BaSrRu2O6 [Imm2] by DFT-LDA → density of states within about 0.2 eV of the Fermi level 0.758 states/eV per atom, spin polarisation near the Fermi level 3.14 %, largest spin moment on one atom 0.584 μB
NbTi5O12 [C2/m] by GFN1-xTB (tight binding) → volume 9.4 Å³/atom
Cu2CN2 [I4/mmm], -2.25% (100) biaxial strain by vdW-DF-cx → volume 12.0 Å³/atom
Mg2HgZnO4 [P4mm], [110]–[001] shear strain: +1.2% by PBE+SOC (remark: doubtful) → density of states within about 0.2 eV of the Fermi level 0.032 states/eV per atom
cubic BaTiO3 [Pm-3m], P = 4 GPa, initial space group I4/mcm by r2SCAN meta-GGA → bulk modulus 199 GPa; vs measured: BaTiO3 (cubic perovskite, Pm-3m) at ambient pressure: bulk modulus 200 GPa
Ga3AlSb2As2 [Cm] by SevenNet-0 (machine-learned potential) → shear modulus (Hill average) 19.02 GPa, Young's modulus (Hill average) 50.23 GPa, Poisson's ratio (Hill average) 0.321, Vickers hardness (empirical estimate) 2.872 GPa, longitudinal speed of sound in a polycrystal 3.831 km/s, transverse speed of sound in a polycrystal 1.968 km/s
Ba4PdO6 [R-3c], +0.8% biaxial strain in the (10-10) plane by GGA-PBEsol → theoretical smallest direct gap 1.257 eV
CsLi3O2 [P-3m1] by HSE06+D3(BJ) → theoretical smallest direct gap 3.379 eV
HfTaNiSi2 [I-4m2] by r2SCAN meta-GGA (remark: doubtful: it includes the strain energy of another functional's geometry) → formation energy -0.38 eV/atom
LiLa2ZnGa2 [P-6m2] by MACE-MPA-0 (machine-learned potential) (remark: doubtful: it relaxed to a cell whose proportions differ from the given one's by over 8%) → lowest optical phonon at the zone centre (negative if imaginary) -58.20 cm⁻¹
Pb4SSe2Te [Pm] by rev-vdW-DF2 → theoretical band gap 0.39 eV
TaWCo6 [P-6m2], biaxially strained by -3.6% in the (11-20) plane, cell otherwise fixed by GGA-PBEsol (remark: doubtful) → mean in-plane stress, positive in tension -30.75 GPa
SnTiTe4 [P-3m1], at 6 GPa by r2SCAN+rVV10 → theoretical band gap 0.00 eV
Mg2CdBiCl3 [P4/mmm] by GGA-PBE → theoretical band gap 0.00 eV
GaBAsSb [R3m] by GGA-PBE → mean Fermi velocity 9.107 10⁵ m/s
cubic BaZrO3 [Pm-3m], -1% uniaxial strain along [111] by GGA-PBEsol → lattice constant a 4.176 Å, density 6.304 g/cm³, mean distance to the nearest neighbour 2.259 Å, shortest distance from Ba to its first shell of neighbours 2.941 Å, longest distance from Ba to its first shell of neighbours 2.966 Å, mean transverse strain 0.276 %; vs measured: unstrained BaZrO3 (cubic perovskite, Pm-3m): a = 4.193 Å; unstrained BaZrO3 (cubic, Pm-3m): density 6.26 g/cm³ (theoretical (X-ray) density)
Ru3Pt2 [P-3m1], using the Ru3Ni2 cell parameters by DFT-LDA → theoretical band gap 0.00 eV
BaSrTi2O6 [Fm-3m], under uniaxial strain of +1.6% in the [001] direction by rigid-ion Morse (force field) → volume 12.5 Å³/atom
MoAl [Cmmm] by MACE-MPA-0 (machine-learned potential) → shear modulus (Hill average) 72.61 GPa, Young's modulus (Hill average) 194.2 GPa, Poisson's ratio (Hill average) 0.338, longitudinal speed of sound in a polycrystal 6.659 km/s, transverse speed of sound in a polycrystal 3.298 km/s, elastic Debye temperature 444.0 K
Ti2CS2 [I4/mmm], +1% (001) biaxial strain by PBE+D3(BJ) → energy relative to the unstrained cell 3.642 meV/atom, mean in-plane stress, positive in tension 3.465 GPa
CdCu2O3 [P3m1], +1.6% (0001) biaxial strain by GGA-PBEsol → strain normal to the (0001) plane -1.586 %
GaAl2 [P-3m1], +2.4% (0001) biaxial strain by GGA-PBEsol (remark: doubtful: the k-mesh, or the interpolation on it, may be too coarse) → lattice constant c 6.863 Å, density 4.018 g/cm³, mean distance to the nearest neighbour 2.836 Å, shortest distance from Ga to its first shell of neighbours 2.856 Å, longest distance from Ga to its first shell of neighbours 2.933 Å, strain normal to the (0001) plane -2.469 %
ZrGeSi4N8 [R3m] by GGA-PBE → theoretical smallest direct gap 1.351 eV
TiV2NbO8 [Cmmm], +1.2% (100) biaxial strain by GGA-PBEsol → volume 10.6 Å³/atom